r²SCAN predicts that BiPd2O4 (01-1) (No. 2) (O termination above O and Bi) has a vacuum work function of 4.9 eV.